DFT results

r2SCAN+U gives Cs3CrO4 [C2] a first-neighbor distance r(Cr–O) of 1.70 Å and a first-neighbor distance r(Cs–O) of 2.77 Å.
r2SCAN predicts that ZrRuC [P-62m] has a first-neighbor distance r(Ru–C) of 2.24 Å and a first-neighbor distance r(Zr–C) of 2.52 Å.
r2SCAN predicts that Sr6CuRu2O12 [C2/m] has a first-neighbor distance r(Ru–O) of 1.88 Å, a first-neighbor distance r(Cu–O) of 2.00 Å and a first-neighbor distance r(Sr–O) of 2.42 Å.
r2SCAN+U predicts that NaLiPuBr6 [P-31c] has a first-neighbor distance r(Li–Br) of 2.75 Å, a first-neighbor distance r(Pu–Br) of 2.77 Å and a first-neighbor distance r(Na–Br) of 3.00 Å.
r2SCAN predicts that Cr32N3 [P2/m] has a first-neighbor distance r(Cr–N) of 1.91 Å and a nearest-neighbour spacing d(Cr–Cr) of 2.44 Å.
r2SCAN gives Sr2IrAgAl4 [Amm2] a first-neighbor distance r(Ir–Al) of 2.51 Å, a first-neighbor distance r(Ag–Al) of 2.65 Å, a first-neighbor distance r(Sr–Ir) of 3.08 Å and a first-neighbor distance r(Sr–Ag) of 3.15 Å.
r2SCAN+U predicts that CdMnO3 [R-3] has a first-neighbor distance r(Mn–O) of 1.91 Å and a first-neighbor distance r(Cd–O) of 2.18 Å.
r2SCAN predicts that ScTiAg4 [P4/mmm] has a first-neighbor distance r(Ti–Ag) of 2.84 Å, a nearest-neighbour spacing d(Ag–Ag) of 2.85 Å and a first-neighbor distance r(Sc–Ag) of 2.89 Å.
r2SCAN+rVV10 gives AgMg2SnSe4 [I-42m] a first-neighbor distance r(Mg–Se) of 2.58 Å, a first-neighbor distance r(Ag–Se) of 2.64 Å and a first-neighbor distance r(Sn–Se) of 2.71 Å.
r2SCAN predicts that LaMg12 [I4/mmm] has a nearest-neighbour spacing d(Mg–Mg) of 2.95 Å and a first-neighbor distance r(La–Mg) of 3.64 Å.
r2SCAN+rVV10 gives CsAlBr4 [Pnma] a first-neighbor distance r(Al–Br) of 2.30 Å and a first-neighbor distance r(Cs–Br) of 3.66 Å.
r2SCAN gives La6Ni3Ag [P2_1/m] a nearest-neighbour spacing d(Ni–Ni) of 2.47 Å, a first-neighbor distance r(La–Ni) of 2.73 Å and a first-neighbor distance r(La–Ag) of 3.13 Å.